Calculated properties

## hydroxylated m-ZrO2(-111) with 4.5 bridging OH/nm², band of the bend of OH bonded to two Zr (the higher in wavenumber of 2 such; one mode per cell) at the reacting site before the step O-HfCl3* + H2O → O-HfCl2(OH)* + HCl (earlier: HfCl4 binds at O-H and loses Cl as HCl), 1.3 nm² cell
r²SCAN+rVV10 results
remark: not checked against measurements
infrared intensity (per cell, field normal to the surface): 0.2 km/mol

## amorphous Al2O3 surface with 7.2 OH groups per nm², band of the Al-O stretch of OH bonded to Al (one mode per cell) at the reacting site before the step O-H* + SiMe3(NMe2) → O-SiMe3* + HNMe2, 1.1 nm² cell
rev-vdW-DF2 results
remark: not checked against measurements; one small patch, and a learned potential made the glass
infrared intensity (per cell, field normal to the surface): 27 km/mol

## α-cristobalite SiO2(101) with 4.9 single silanols per nm², band of the wag of NH2 bonded to N and Ru (mixed with the N-N stretch of NH2 bonded to N and Ru; skeletal bend at Ru bonded to two N and two O; one mode per cell) at the reacting site after the step O-Ru(EtCp)* + N2H4 → O-Ru(NHNH2)* + EtCpH (earlier: Ru(EtCp)(dmpd) binds at O-H and loses dmpd as Hdmpd; dmpd = 2,4-dimethylpentadienyl), 1.6 nm² cell
PBEsol results
remark: not checked against measurements; the product may have lower forms
infrared intensity (per cell, field normal to the surface): 12 km/mol

## otherwise hydrogen-covered silicon (110) face, band of the bend of SiH bonded to Ge and two Si (2 modes per cell) at the reacting site after the step AsH3(g) → AsH2* + H* (at two bonded surface atoms (bare Ge and bare Ge)), 1.3 nm² cell
r²SCAN+rVV10 results
remark: not checked against measurements; the product may have lower forms
infrared intensity (per cell, field normal to the surface): 1.6 km/mol

## Ru(0001) (clean), band of the C-C stretch of CH bonded to two C and Ru (mixed with the bend of CH bonded to two C and Ru; the higher in wavenumber of 2 such; one mode per cell) at the reacting site before the step C5H5* + H* → CpH (earlier: CpH dissociates at a bond to H), 1.0 nm² cell
PBEsol results
remark: not checked against measurements
infrared intensity (per cell, field normal to the surface): 0.0 km/mol

## amorphous InGaZnO4 with 6.9 OH per nm², band of the O-H stretch of hydrogen-bonded OH bonded to Ga and In (the lower in wavenumber of 2 such; one mode per cell) at the reacting site after the step O-H* + O-WF5* → (O)2WF4* + HF (earlier: WF6 binds at O-H and loses F as HF), 1.2 nm² cell
PBEsol results
remark: not checked against measurements; one small patch, and a learned potential made the glass; the product may have lower forms; rough, from few k-points
infrared intensity (per cell, summed over both in-plane directions): 2900 km/mol

## (0001) surface of β-Si3N4 bearing 6.0 NH2 and 6.0 NH per square nanometer, band of the symmetric N-H stretch of weakly hydrogen-bonded NH2 bonded to Si (one mode per cell) at the reacting site after the step N-H* + N-Hf(NH2)3* → (N)2Hf(NH2)2* + NH3 (earlier: HfCl4 binds at N-H and loses Cl as HCl, then NH3 replaces the grafted group's Cl with NH2, releasing HCl (three times)), 1.5 nm² cell
r²SCAN+rVV10 results
remark: not checked against measurements; the product may have lower forms
infrared intensity (per cell, field normal to the surface): 1.5 km/mol

## hydroxylated monoclinic HfO2(-111), with 2.3 terminal OH and 2.3 bridging OH per nm², band of the C-H stretch of CH3 bonded to C (the higher in wavenumber of 2 such; one mode per cell) at the reacting site after the step O-H* + AlEt3 → O-AlEt2* + C2H6, 1.3 nm² cell
r²SCAN+rVV10 results
remark: not checked against measurements; the product may have lower forms
infrared intensity (per cell, field normal to the surface): 17 km/mol

## 4H-SiC(0001):H (1 H per top Si), band of the umbrella of CH3 bonded to N (mixed with the antisymmetric deformation of CH3 bonded to N; 6 modes per cell) at the reacting site after the step Si-H* + Hf(NMe2)4 → Si-Hf(NMe2)3* + HNMe2, 1.0 nm² cell
PBEsol results
remark: not checked against measurements; the product may have lower forms; rough, from few k-points
infrared intensity (per cell, summed over both in-plane directions): 23 km/mol

## Mo(110) (clean), band of the rock of CH3 bonded to Mo and Si (mixed with the rock of CH3 bonded to Si; the higher in wavenumber of 2 such; one mode per cell) at the reacting site before the step F* + SiMe3* → SiMe3F (earlier: SiMe3F dissociates at its bond to F), 1.1 nm² cell
r²SCAN+rVV10 results
remark: not checked against measurements
infrared intensity (per cell, field normal to the surface): 33 km/mol

## otherwise hydrogen-covered germanium (110) face, band of the Ge-H stretch of GeH bonded to three Ge (one mode per cell) beside the reacting site before the step SiH2Cl2(g) → SiHCl2* + H* (at two bonded surface atoms (bare Ge and bare Ge)), 1.4 nm² cell
r²SCAN+rVV10 results
remark: not checked against measurements
infrared intensity (per cell, field normal to the surface): 17 km/mol

## Cu(111) (clean), band of the bend of CH bonded to two C and Cu (mixed with the C-C stretch of CH bonded to two C and Cu; the 4th highest in wavenumber of 8 such; 2 modes per cell) at the reacting site after the step RuCp2 → Ru(C5H5)* + C5H5*, 0.9 nm² cell
r²SCAN+rVV10 results
remark: not checked against measurements; the product may have lower forms
infrared intensity (per cell, field normal to the surface): 0.0 km/mol